DFT results

4H-carborundum, Ir_i, spin magnetic moments of 1 and 0 μB in charge states +2 and +1, respectively, metastable in charge state +2
functional: DD-r²SCAN
remark: one charge is never the lowest (negative U); such values missed their lab check
PL band width W(0 K) for electron capture by the +2 state: 0.36 eV

beta-trisilicon tetranitride (space group P63/m), Fe_i, spin magnetic moments of 2 and 3 μB in charge states 0 and -1, respectively, metastable in charge state -1
functional: HISS
remark: such values missed their lab check
PL band width W(0 K) for hole capture by the -1 state: 0.62 eV

elemental silicon-I, Se_Si–v_Si, total spin moment of 1 μB in the +1 charge state and 2 μB in the 0 charge state
functional: HISS
remark: the spin is unsure; such values missed their lab check
PL band width W(0 K) for electron capture by the +1 state: 0.14 eV

monoclinic HfO2 (space group P21/c), In on Hf's site next to a vacancy of O, on the O site with 3 Hf neighbours at a mean 2.08 Å, net spin 0 μB at charge -1 and 1 μB at charge -2
functional: r²SCAN
remark: one charge would lose its carrier to a band; the host also self-traps holes; such values missed their lab check
PL band width W(0 K) for hole capture by the -2 state: 0.48 eV